DFT results

r2SCAN run on EuBa (P4/nmm, No. 129) finished: plasma energy = 1.57 eV, root-mean-square Fermi velocity = 2.54 ×10⁵ m/s, interconnect figure of merit ρλ = 58.1 ×10⁻¹⁶ Ω m², smallest intraband plasma frequency = 0.54 eV, largest intraband plasma frequency = 1.88 eV, best-axis ρλ = 40.4 ×10⁻¹⁶ Ω m²
r2SCAN run on Zn4ZrMg (P6/mmm, No. 191) finished: plasma energy = 5.26 eV, root-mean-square Fermi velocity = 7.62 ×10⁵ m/s, interconnect figure of merit ρλ = 14.0 ×10⁻¹⁶ Ω m², smallest intraband plasma frequency = 4.99 eV, largest intraband plasma frequency = 5.78 eV, best-axis ρλ = 12.0 ×10⁻¹⁶ Ω m²